Compound  System  Functional  Remark  Result
amorphous indium gallium zinc oxide with an atomic ratio of In:Ga:Zn = 2:1:2  O atom (bonded to 1 In, 1 Ga and 1 Zn; 3.28 Å from the defect) at an O vacancy (charge 0; the missing O was bonded to 1 In, 1 Ga and 1 Zn; nearest metals Ga at 1.6 Å, Zn at 1.6 Å, In at 2.0 Å, In at 3.5 Å and Ga at 3.6 Å)  HSE06 on r2SCAN geometries  such values missed their lab check; a learned potential made the glass; the sign means little, as η is near 1  oxygen-17 quadrupolar coupling C_Q 3.98 MHz
a-In-Zn-O (cation ratio In:Zn = 2:1)  O atom (bonded to 2 In and 1 Zn; to 2 In and 2 Zn without the defect; 2.07 Å from the defect) at interstitial H (charge +1; as a hydroxyl; nearest metals In at 2.6 Å, In at 2.6 Å, Zn at 2.7 Å, Zn at 2.8 Å and Zn at 3.0 Å)  HSE06 on r2SCAN geometries  such values missed their lab check; a learned potential made the glass; includes a lasting rearrangement of the glass  oxygen-17 quadrupolar coupling C_Q 3.32 MHz
amorphous form of InGaZnO<sub>4</sub>  O atom (bonded to 1 In, 1 Ga and 2 Zn; 3.12 Å from the defect) at interstitial H (charge -1; as H on metal; nearest metals Zn at 1.6 Å, Zn at 1.8 Å, In at 2.7 Å, In at 2.7 Å and Zn at 3.2 Å)  r2SCAN  such values missed their lab check; a learned potential made the glass; usually not the lowest form at this charge; includes a lasting rearrangement of the glass  oxygen-17 quadrupolar coupling C_Q -3.01 MHz; EFG tensor asymmetry 0.59
amorphous indium gallium zinc oxide with an atomic ratio of In:Ga:Zn = 10:1:1  O atom (bonded to 2 In and 2 Zn; 3.49 Å from the defect) at an O vacancy holding one H (charge +1; as H on metal; the missing O was bonded to 3 In and 1 Zn; nearest metals In at 2.1 Å, In at 2.2 Å, Zn at 2.4 Å, In at 2.8 Å and In at 3.4 Å)  LAK on r2SCAN geometries  such values missed their lab check; a learned potential made the glass  oxygen-17 quadrupolar coupling C_Q 1.80 MHz
amorphous indium gallium zinc oxide with an atomic ratio of In:Ga:Zn = 2:1:1  O atom (bonded to 3 In and 1 Ga; 3.88 Å from the defect) at interstitial H (charge +1; as a hydroxyl; nearest metals Ga at 2.5 Å, In at 2.6 Å, In at 2.6 Å, Zn at 2.8 Å and In at 2.9 Å)  HSE06 on r2SCAN geometries  such values missed their lab check; a learned potential made the glass  oxygen-17 quadrupolar coupling C_Q 2.95 MHz
amorphous indium gallium zinc oxide with an atomic ratio of In:Ga:Zn = 4:2:3  O atom (bonded to 2 In and 2 Ga; to 2 In and 1 Ga without the defect; 3.70 Å from the defect) at an O vacancy (charge +2; the missing O was bonded to 1 In, 1 Ga and 1 Zn; nearest metals Zn at 2.0 Å, Ga at 2.5 Å, In at 2.5 Å, Zn at 3.2 Å and Ga at 3.6 Å)  r2SCAN  such values missed their lab check; a learned potential made the glass  oxygen-17 quadrupolar coupling C_Q 2.43 MHz; EFG tensor asymmetry 0.65
a-In-Zn-O (cation ratio In:Zn = 1:1)  O atom (bonded to 1 In and 3 Zn; 3.69 Å from the defect) at interstitial H (charge +1; as a hydroxyl; nearest metals Zn at 2.4 Å, Zn at 2.6 Å, In at 2.6 Å, In at 2.8 Å and In at 3.0 Å)  LAK on r2SCAN geometries  such values missed their lab check; a learned potential made the glass  oxygen-17 quadrupolar coupling C_Q -1.61 MHz
a-In-Ga-O (cation ratio In:Ga = 1:2)  O atom (bonded to 3 Ga; 3.93 Å from the defect) at an O vacancy holding two H (charge +2; as one H on metal and a hydroxyl; the missing O was bonded to 4 Ga; nearest metals Ga at 1.8 Å, Ga at 2.0 Å, Ga at 2.2 Å, Ga at 2.2 Å and Ga at 3.3 Å)  HSE06 on r2SCAN geometries  such values missed their lab check; a learned potential made the glass  oxygen-17 quadrupolar coupling C_Q 5.43 MHz
a-In-Ga-O (cation ratio In:Ga = 1:1)  O atom (bonded to 2 In and 1 Ga; 1.60 Å from the defect) at interstitial H (charge +1; as a hydroxyl; nearest metals Ga at 2.5 Å, Ga at 2.7 Å, In at 2.7 Å, In at 2.7 Å and Ga at 2.8 Å)  LAK on r2SCAN geometries  such values missed their lab check; a learned potential made the glass  oxygen-17 quadrupolar coupling C_Q 2.76 MHz
amorphous Ga-Zn oxide (Ga:Zn = 1:1)  O atom (bonded to 4 Zn; 3.90 Å from the defect) at interstitial H (charge -1; as H on metal; nearest metals Zn at 1.7 Å, Zn at 1.9 Å, Ga at 2.4 Å, Ga at 3.2 Å and Zn at 3.3 Å)  HSE06 on r2SCAN geometries  such values missed their lab check; a learned potential made the glass; usually not the lowest form at this charge  oxygen-17 quadrupolar coupling C_Q 1.45 MHz
amorphous indium gallium zinc oxide with an atomic ratio of In:Ga:Zn = 1:1:4  O atom (bonded to 1 In and 3 Zn; 3.13 Å from the defect) at an O vacancy holding one H (charge +1; as H on metal; the missing O was bonded to 1 In, 1 Ga and 2 Zn; nearest metals Ga at 1.9 Å, Zn at 2.0 Å, In at 2.5 Å, Zn at 2.6 Å and Zn at 3.3 Å)  LAK on r2SCAN geometries  such values missed their lab check; a learned potential made the glass; the sign means little, as η is near 1  oxygen-17 quadrupolar coupling C_Q 2.97 MHz
amorphous In-Ga-Zn oxide (In:Ga:Zn = 3:1:1)  O atom (bonded to 2 In, 1 Ga and 1 Zn; 3.24 Å from the defect) at an O vacancy holding two H (charge +2; as one H on metal and a hydroxyl; the missing O was bonded to 3 In; nearest metals In at 1.8 Å, In at 2.5 Å, In at 2.7 Å, Zn at 3.3 Å and In at 3.5 Å)  LAK on r2SCAN geometries  such values missed their lab check; a learned potential made the glass; the sign means little, as η is near 1  oxygen-17 quadrupolar coupling C_Q 2.22 MHz
amorphous indium gallium zinc oxide with an atomic ratio of In:Ga:Zn = 3:1:2  O atom (bonded to 1 In, 1 Ga and 1 Zn at 1.83 to 2.13 Å), quenched structure 3, no defects  r2SCAN  such values missed their lab check; a learned potential made the glass  oxygen-17 quadrupolar coupling C_Q -5.17 MHz; EFG tensor asymmetry 0.77
amorphous In-Ga-Zn oxide (In:Ga:Zn = 1:3:2)  O atom (neighbours Ga at 1.88 Å (which has 4 O), Ga at 1.90 Å (4 O), Zn at 1.96 Å (4 O); 3.41 Å from the defect) at an O vacancy holding one H (charge +1; as H on metal; the missing O was bonded to 1 In, 1 Ga and 2 Zn; nearest metals Ga at 1.8 Å, Zn at 1.9 Å, In at 2.4 Å, Zn at 2.6 Å and Ga at 3.6 Å)  HSE06 on r2SCAN geometries  such values missed their lab check; a learned potential made the glass  oxygen-17 quadrupolar coupling C_Q 3.79 MHz; EFG tensor asymmetry 0.46
amorphous In-Ga-Zn oxide (In:Ga:Zn = 4:1:1)  O atom (bonded to 2 In and 2 Ga at 1.87 to 2.22 Å), defect-free, quenched sample 4  HSE06 on r2SCAN geometries  such values missed their lab check; a learned potential made the glass  oxygen-17 quadrupolar coupling C_Q 3.23 MHz
amorphous indium gallium zinc oxide with an atomic ratio of In:Ga:Zn = 1:2:1  O atom (bonded to 1 In, 1 Ga and 1 Zn; 2.83 Å from the defect) at an O vacancy holding two H (charge 0; as two H on metals; the missing O was bonded to 1 In, 2 Ga and 1 Zn; nearest metals Ga at 1.8 Å, Ga at 2.1 Å, In at 2.1 Å, Zn at 2.6 Å and Zn at 3.6 Å)  r2SCAN  such values missed their lab check; a learned potential made the glass  oxygen-17 quadrupolar coupling C_Q 4.79 MHz; EFG tensor asymmetry 0.48
amorphous indium gallium zinc oxide with an atomic ratio of In:Ga:Zn = 5:1:6  O atom (bonded to 3 In and 1 Zn; 3.32 Å from the defect) at interstitial H (charge -1; as H on metal; nearest metals Zn at 1.7 Å, Zn at 1.8 Å, In at 2.6 Å, In at 2.9 Å and Ga at 3.0 Å)  LAK on r2SCAN geometries  such values missed their lab check; a learned potential made the glass; usually not the lowest form at this charge  oxygen-17 quadrupolar coupling C_Q -2.41 MHz
amorphous In-Ga-Zn oxide (In:Ga:Zn = 1:3:6)  O atom (bonded to 1 Ga and 4 Zn; 3.41 Å from the defect) at an O vacancy holding two H (charge 0; as two H on metals; the missing O was bonded to 1 Ga and 3 Zn; nearest metals Ga at 1.9 Å, Zn at 2.0 Å, Zn at 2.0 Å, Zn at 2.3 Å and Ga at 3.4 Å)  r2SCAN  such values missed their lab check; a learned potential made the glass  oxygen-17 quadrupolar coupling C_Q -1.93 MHz; EFG tensor asymmetry 0.75
a-In-Ga-O (cation ratio In:Ga = 1:5)  O atom (bonded to 2 Ga; to 3 Ga without the defect; 2.75 Å from the defect) at an O vacancy (charge 0; the missing O was bonded to 2 In and 2 Ga; nearest metals In at 2.0 Å, In at 2.0 Å, Ga at 2.1 Å, Ga at 2.5 Å and Ga at 3.1 Å)  LAK on r2SCAN geometries  such values missed their lab check; a learned potential made the glass  oxygen-17 quadrupolar coupling C_Q 4.91 MHz
a-In-Ga-O (cation ratio In:Ga = 3:1)  O atom (bonded to 2 In and 1 Ga at 1.87 to 2.12 Å) (the higher in coupling of 2 such), quenched structure 1, no defects  r2SCAN with semicore states  such values missed their lab check; a learned potential made the glass  oxygen-17 quadrupolar coupling C_Q 5.58 MHz
amorphous In-Ga-Zn oxide (In:Ga:Zn = 2:1:3)  O atom (neighbours Ga at 1.86 Å (which has 4 O), Zn at 2.10 Å (4 O), Zn at 2.19 Å (4 O), In at 2.19 Å (5 O); 2.37 Å from the defect) at an O vacancy (charge 0; the missing O was bonded to 2 In, 1 Ga and 1 Zn; nearest metals In at 1.9 Å, In at 2.2 Å, Ga at 2.4 Å, Zn at 3.0 Å and Zn at 3.4 Å)  LAK on r2SCAN geometries  such values missed their lab check; a learned potential made the glass; includes a lasting rearrangement of the glass  oxygen-17 quadrupolar coupling C_Q -1.73 MHz; EFG tensor asymmetry 0.64
amorphous indium gallium zinc oxide with an atomic ratio of In:Ga:Zn = 3:2:1  O atom (bonded to 3 In and 1 Ga at 1.94 to 2.36 Å), quenched structure 2, no defects  HSE06 on r2SCAN geometries  such values missed their lab check; a learned potential made the glass  oxygen-17 quadrupolar coupling C_Q 3.47 MHz
a-In-Zn-O (cation ratio In:Zn = 5:1)  O atom (bonded to 4 In; 3.89 Å from the defect) at interstitial H (charge -1; as a hydroxyl; nearest metals In at 2.7 Å, In at 2.8 Å, In at 2.8 Å, In at 2.8 Å and In at 2.9 Å)  r2SCAN  such values missed their lab check; a learned potential made the glass; metals trap two of the electrons, and in HSE06 such forms are almost never as stable as charge +1; includes a lasting rearrangement of the glass; the sign means little, as η is near 1  oxygen-17 quadrupolar coupling C_Q 1.78 MHz; EFG tensor asymmetry 0.99
amorphous Ga-Zn oxide (Ga:Zn = 1:5)  O atom (bonded to 4 Zn; 3.80 Å from the defect) at interstitial H (charge +1; as a hydroxyl; nearest metals Zn at 2.4 Å, Zn at 2.5 Å, Zn at 2.5 Å, Zn at 2.6 Å and Zn at 2.6 Å)  r2SCAN  such values missed their lab check; a learned potential made the glass  oxygen-17 quadrupolar coupling C_Q 1.31 MHz; EFG tensor asymmetry 0.60